Computed values

Q: What does r2SCAN give for BaRu₄B₄ (barium ruthenium boride) in P4₂/n (remark: metallic, and in good metals electrons carry most of the heat)?
A: The Pugh ratio (K/G) is 2.33, the longitudinal wave velocity is 6.30 km/s, the shear wave velocity is 3.29 km/s, the Debye sound velocity v_D is 3.68 km/s, the Debye temp. is 465 K and the minimum phonon thermal conductivity is 1.3 W m-1 K-1.

Task: estimate the r2SCAN result for intermetallic SrNi₂Sn in Pmma.
Answer: spectral extent of optical hyperbolicity 0.00 eV and mean imaginary part of the interband dielectric function from 800 to 2500 nm 37

Q: What does r2SCAN give for Lu3Al5O12 in Ia-3d?
A: The Pugh ratio (K/G) is 1.67, the longitudinal wave velocity is 7.21 km/s, the shear wave velocity is 4.16 km/s, the Debye sound velocity v_D is 4.62 km/s, the Debye temp. is 627 K and the minimum phonon thermal conductivity is 1.8 W m-1 K-1.

Task: estimate the r2SCAN result for La₈RuAg₂C (lanthanum ruthenium silver carbide) in P1̄.
Answer: magnetization M 0.08 Bohr magnetons per atom

Task: estimate the r2SCAN result for Mg₂IrGe (magnesium iridium germanide) in P6₃/mmc.
Answer: reflectivity for light of wavelength 450 nm 48 %, reflectivity for light of wavelength 550 nm 51 %, reflectivity for light of wavelength 633 nm 51 % and reflectivity for light of wavelength 650 nm 51 %

Task: estimate the r²SCAN+U result for RbLiPuCl5 in C2/c.
Answer: energy above the ground-state hull 39 meV per atom and mass per unit volume 3.35 g/cc

Task: estimate the r²SCAN shifted to the HSE06 gap result for Sr₂NpO₄ (strontium neptunium oxide) in Pbam.
Answer: energy at which direct absorption first reaches 1 per micrometre 3.41 eV, calculated blueshift of the absorption onset from the bandgap 0.19 eV, energy at which direct absorption first reaches 10 per micrometre 3.48 eV, direct contribution to the absorption coefficient at 589 nm 0.00 per μm and η_max of an ideal 0.5 μm thick solar cell (direct transitions only) 1.8 %

Task: estimate the r²SCAN+U shifted to the HSE06 gap result for Li₃FeF₆ (lithium iron fluoride) in Pna2₁.
Answer: refractive index at 589 nm for light polarized along a 1.46, refractive index for 589 nm light polarised parallel to the b-axis 1.48 and refractive index at 589 nm for light polarized along c 1.49